First-principles data

a-SiO2 with 4.1 surface OH sites per nm², band of the antisymmetric deformation of CH3 bonded to C (2 modes per cell) at the reacting site after the step O-H* + SiMe3(OEt) → O-SiMe2(OEt)* + CH4, slab model with a cell area of 1.5 nm²; r²SCAN+rVV10 (remark: not checked against measurements; one small patch, and a learned potential made the glass; the product may have lower forms); integrated IR absorption intensity per cell, polarised along the surface normal: 1.5 km/mol